Simulation summary

When an Ag<sub>8</sub>Sc(110) slab (space group I4/mmm) (t<sub>film</sub> = 12.2 Å) is calculated with DFT (r2SCAN), the average distance from each atom to its closest neighbor is 2.889 Å, the slab thickness d between the centres of the outermost atoms is 10.35 Å and the closest atom–atom distance is 2.855 Å.
We ran PET-OMat-S (machine-learned potential) on Cu<sub>9</sub>Ag<sub>2</sub>AlNi<sub>3</sub> (space group Cm) and found that its volume is 12.6 Å³/atom.
When PbCdSe2 (space group R3m) is calculated with r2SCAN+rVV10, the lattice parameter along the a axis is 4.210 Å and the c-axis length is 23.31 Å.
We ran PET-OMat-S (machine-learned potential) on a PtIr<sub>5</sub>(010) slab (space group Cmmm) (t<sub>film</sub> = 11.6 Å) and found that its surface energy σ is 2.96 J m-2.